First-principles data

BiKMg, thin film exposing the (100) face, about 7 Å thick (on the ordered crystal's own axes) by HSE -> electron affinity 3.07 eV
N3Ti2Zr in Immm, orthorhombic by GGA-PBE -> volume 10.5 Å³ per atom
AgCuIn4 in I422, tetragonal, (1 0 0) surface, 13.5 Å film by GGA-PBE -> density of states within about 0.2 eV of the Fermi level 0.399 states/eV per atom
hexagonal La2O3, (0001) surface, 6.0 Å film by GGA-PBEsol -> electron affinity 1.69 eV [measured: La2O3 (P-3m1): electron affinity = 1.9 eV]